DFT results

Calculations on Nb substituting for Cu (site 2 of 2) in Cu2ZnGeTe4 (space group I-4) (1 in 8) with HSE06 (remark: doubtful: it includes the strain energy of another functional's geometry) yield a substitution energy E_sub of 1.79 eV.
Calculations on Li substituting for Cd in Rb2SrCdAs2 (space group P-4m2) (1 in 4) with r2SCAN yield a substitution energy E_sub of 0.58 eV.
With r2SCAN, we obtain for a Si_Ga center in ordered Sc0.5Ga0.5N (space group P3m1) (on 1 of 9 sublattice sites) a substitution energy E_sub of 0.11 eV.
Calculations on a Bi_Pb center (6-fold site) in red lead (Pb3O4) (on 1 of 12 sublattice sites) with HSE06 yield a theoretical energy gap between occupied and unoccupied states of 0.658 eV, a M_tot per cell of 1 μ_B and a maximum site-projected spin moment of 0.177 μ_B.
Calculations on CoRuNi2Si2 (space group Pmn21) with vdW-DF-C09 yield a magnetization M of 0.00 μB/atom.
With WC, we obtain for a P_N center (site 4 of 6) in N6 Ta3 Ti1 W2 (space group P3m1) (doped with 16.7% phosphorus) a density of states within about 0.4 eV of the Fermi energy of 0.393 states/eV per atom, a M_tot per cell of 0.000 μ_B and a maximum site-projected spin moment of 0.000 μ_B.
With MS0, we obtain for La1 Mo1 O4 (space group I4_1/amd) a maximum site-projected spin moment of 0.730 μ_B.
With revM11, we obtain for chalcostibite CuSbS2 a theoretical largest eigenvalue gap in the neighborhood of the Fermi level of 6.406 eV and a theoretical energy gap between occupied and unoccupied states of 6.406 eV. When it is measured, the band gap is 1.5 eV (approximate).
With PBEsol, we obtain for a W_Nb center (site 2 of 2) in N3 Nb2 Ta1 (space group Imm2) (on 1 of 8 sublattice sites) a density of states within about 0.4 eV of the Fermi energy of 0.107 states/eV per atom.
Calculations on Al substituting for Pb in orthorhombic CsPbCl3 (space group Pnma) (25% Al) with LDA (remark: doubtful) yield a M_tot per cell of 0.251 μ_B and a maximum site-projected spin moment of 0.097 μ_B.
With PBEsol, we obtain for the (110) surface of RhNiCu4 (space group P4/mmm) (3.6 Å film) a surface energy σ of 2.10 J m-2.
Calculations on ordered CoSe0.75S1.25 (space group R3) with r2SCAN (remark: doubtful: the cells may be in different spin or electronic states, so their differences needn't come from the stated change) yield a mixing enthalpy with respect to Pa-3 CoS2 and Pa-3 CoSe2 of 85.98 meV per atom.
Calculations on Al9 Ba1 Ni2 (space group P6/mmm) with LDA yield a density of states within about 0.4 eV of the Fermi energy of 0.348 states/eV per atom.
Calculations on Ag1 Lu1 Sn1 (space group P6_3mc) with HSE06 (remark: doubtful: it includes the strain energy of another functional's geometry) yield an enthalpy of formation of -0.59 eV atom⁻¹.
Calculations on a vanadium atom occupying a Sn lattice site in A15 Nb3Sn (space group Pm-3n) (on 1 of 8 sublattice sites) with r2SCAN yield a cell length a of 5.285 angstrom, a mean distance between the dopant and its 12 nearest neighbours of 2.890 angstrom and a per-atom volume change ΔV/V_0 of -1.090 %.
Calculations on a neutral Vac_Sb center (next to 4 Al) in Al3 As4 In3 Sb2 (space group Cm) (pure-element reservoirs, 36-atom supercell) with PET-OMAD-S (machine-learned potential) yield a ΔE_f of 2.88 eV.
With PBEsol, we obtain for the Co3 Ru1 (11-20) surface (space group P-6m2) (6.4 Å thick layer) a surface energy σ of 3.01 J m-2.
Calculations on a neutral I_Te center (next to 1 Cr and 2 Te) in Cr1 I1 Te2 (space group C2/m) (24-site supercell) with LDA (remark: doubtful: the moment doesn't fit the electron count, so bands are partly filled on this k-mesh) yield a theoretical energy gap between occupied and unoccupied states of 0.000 eV and a theoretical largest eigenvalue gap in the neighborhood of the Fermi level of 0.204 eV.
Calculations on a sheet of Cu2SnCl6 (space group R-3) (2 layers) with rVV10 yield an ionization energy of 6.19 eV.
Calculations on the (100) surface of Ni7Si3 (space group C2/m) (11.9 Å film) with r2SCAN yield a vacuum work function of 4.77 eV.
With r2SCAN, we obtain for Co1 Fe2 (space group I4/mmm) a cell length a of 2.835 angstrom and a c of 8.605 angstrom.
Calculations on Ag7Cu2 (space group C2/m) with BEEF-vdW yield a density of states within about 0.4 eV of the Fermi energy of 0.276 states/eV per atom.
Calculations on Ba2 N3 P1 (space group P-1) with PBEsol yield a theoretical lowest direct bandgap of 1.992 eV.
Calculations on Ag1 Au1 La3 (space group Cmcm) with LDA (remark: doubtful: it includes the strain energy of another functional's geometry) yield a mixing enthalpy with respect to I4/mmm La3Au2 and I4/mmm La3Ag2 of -1.885 meV per atom.
Calculations on B3 C5 Hf8 (space group I4/mmm) with MACE-MPA-0 (machine-learned potential) yield a transverse elastic wave velocity in the polycrystal of 3.477 km/s and a Debye temperature from elastic constants of 485.0 K.
With Stillinger-Weber (force field), we obtain for the Hg1 Te3 Zn2 (010) surface (space group Cc) (13.2 Å thick layer) a surface energy σ of 0.57 J m-2.
Calculations on a Ge_Al center (site 4 of 4) in Al4 Ga1 In2 P7 (space group Cm) (on 1 of 8 sublattice sites) with HSE06 yield a theoretical largest eigenvalue gap in the neighborhood of the Fermi level of 1.729 eV and a theoretical energy gap between occupied and unoccupied states of 0.000 eV.
Calculations on a neutral Vac_Nb center (site 1 of 2) in ordered TiTa0.25Nb0.75C2 (space group C2/m) (48-site supercell) with HSE12s yield a density of states within about 0.4 eV of the Fermi energy of 0.182 states/eV per atom.
Calculations on the Ga4 La1 Ni1 Ru2 (10-10) surface (space group R-3m) (6.0 Å thick layer) with HSE12s yield a theoretical E_gap of 0.00 eV.
Calculations on the Ga1 In1 La1 Y1 (110) surface (space group F-43m) (7.9 Å thick layer) with HSE06 (remark: doubtful: it includes the strain energy of another functional's geometry) yield a surface energy σ of 0.97 J m-2.
Calculations on Al1 Pt5 (space group C2/m) with HISS yield a theoretical E_gap of 0.00 eV.
Calculations on Pb substituting for Na in NaBGeO4 (space group I-4) (1 in 8) with r2SCAN yield a substitution energy E_sub of 5.34 eV.